First-principles data

According to one-shot HSE06 on r²SCAN+rVV10 orbitals and geometries, a free-standing (101) film of 8 cation layers cut from polar orthorhombic (Pca21) HfO2 (polar axis c, with 4 H2O taken up on each face and 1 × (H⁺ taken off on the positive face and H⁺ added on the negative face) per 36 Å² cell) (remark: not checked against measurements; some molecules are loosely bound and turn easily; sensitive to the arrangement of H; the k-mesh can miss a band edge) has an ionisation energy of the positively polarised face of 7.30 eV, an ionization energy of the negative polar surface of 5.70 eV, an electron affinity E_vac − EC on the side with positive bound polarization charge of 2.26 eV, a depth of the conduction band minimum below the vacuum level of the negative polar face of 0.66 eV and a computed bandgap energy (counting any surface states) of 5.04 eV.
According to r²SCAN+rVV10, an unsupported 8-cation-layer (101) slab cleaved from ferroelectric o-ZrO2 (Pca21) (polar direction c, 37 Å² surface cell with 1 F⁻ attached to the positive face and 1 O exchanged for F on the negative face) (remark: not checked against measurements; the k-mesh can miss a band edge) has an ionisation energy of the positively polarised face of 6.79 eV, an ionization energy of the negative polar surface of 7.47 eV, an electron affinity E_vac − EC on the side with positive bound polarization charge of 2.64 eV, a depth of the conduction band minimum below the vacuum level of the negative polar face of 3.32 eV and a computed bandgap energy (counting any surface states) of 4.15 eV.
According to HSE06 on r²SCAN+rVV10 geometries, a free-standing (001) slab of nonpolar orthorhombic (Pbcn) Hf0.5Zr0.5O2 with 4 cation layers (Miller indices referred to a 5.0 × 5.7 × 5.2 Å cell, alternating Hf and Zr planes, clean surface) (remark: this method missed its lab check; the k-mesh can miss a band edge) has an E_vac − E_VBM(bulk) averaged over both surfaces of 8.27 eV.